Calculated properties

1. BaSrIn6 in Fm-3m: PET-MAD-S 1.6 (machine-learned potential) E_f -0.37 eV atom⁻¹